Calculated properties

r2SCAN meta-GGA predicts that an O atom (bonded to 4 In; 3.15 Å from the defect) at an O vacancy (charge 0; the missing O was bonded to 2 In, 1 Ga and 1 Zn; nearest metals Ga at 1.3 Å, In at 2.0 Å, In at 2.4 Å, Zn at 2.5 Å and In at 3.5 Å) in non-crystalline In–Ga–Zn oxide with [In]:[Ga]:[Zn] = 4:1:1 (remark: not checked against measurements; a learned potential made the glass; with the core hole its sign may differ) has an initial-state ΔBE(O 1s) vs. the O mean in the defect-free film of 0.27 eV and an initial-state O 1s core-level shift (CLS) from the same atom's binding energy in the pristine structure of 0.23 eV.
ωB97M-V/C-PCM//B3LYP-D4 with no outer waters predicts that the reaction [Sb(OH)3] + C3H4O4 ⇌ [Sb(C3H2O4)(OH)(H2O)] + H2O in aqueous solution (ligand, in any protonation state: malonate) (remark: not checked against measurements, and ωB97M-V/SMD's mean absolute error on binding constants is 8.1 log units) has a decadic logarithm of Keq at 25 °C of -0.4.
DFT (PBEsol) predicts that graphene under 3% of biaxial tension has a WF of 4.55 eV.
r2SCAN on r2SCAN+rVV10 geometries predicts that an unsupported 6-cation-layer Hf0.5Zr0.5O2 (100) slab cleaved from the tetragonal P42/nmc phase (indexing cell: 3.6 × 3.6 × 5.2 Å, cation order: alternating Hf/Zr planes, adsorbates: none) (remark: not checked against measurements) has a bulk energy difference ΔE, parent phase minus monoclinic (P21/c) phase of 113.7 meV per cation.
transition-state theory on rev-vdW-DF2//r2SCAN+rVV10 gives the reaction SiHCl3 → SiHCl2* + Cl* (opening one of the surface's Si-O bonds) on dried amorphous SiO2, with strained, exposed Si and 1.4 free OH per nm² (1.45 nm² cell, gas at 10 Pa) (remark: this method missed its lab check on sticking probabilities; one patch of a glass that a learned potential made; the slab has a lower form) an Arrhenius activation energy of the reaction from the adsorbed state at 250 °C of 0.32 eV, a common logarithm of the forward reaction rate coefficient (per second, from the adsorbed state) at 250 °C of 8.4, a common logarithm of the rate coefficient for the reverse process (per second) at 250 °C of 2.2 and a log10(r_fwd / s⁻¹) per site at 250 °C, reverse reaction neglected of 0.5.
r2SCAN-D4//PBE0-D3(BJ) predicts that the gas-phase reaction SiMe3(NHiPr) → SiMe3(NH2) + propene (remark: not checked against measurements) has a reaction enthalpy ΔHr at T = 298 K of 67.5 kJ mol⁻¹.
ωB97M(2)//PBE0-D3(BJ) gives the gas-phase reaction ZrCp(NMe2)3 + NH3 → ZrCp(NH2)(NMe2)2 + HNMe2 (remark: not checked against measurements) a reaction enthalpy ΔHr at T = 298 K of 3.2 kJ mol⁻¹.
TASK on r2SCAN+rVV10 geometries predicts that 2H-MoS2 (P63/mmc) with a substitutional As_S density of 3.7×10²⁰ cm⁻³ (1% of the S sublattice) (layered bulk, periodic dopants (q = 0), undoped r2SCAN+rVV10 cell, w/o SOC) (remark: the same calculation in HSE06 missed its lab check) has a rigid-band optical mass of the undoped host at the same hole density of 0.752 mₑ and an unscreened plasma energy of the undoped host in the rigid-band approximation at the same hole concentration of 0.823 eV.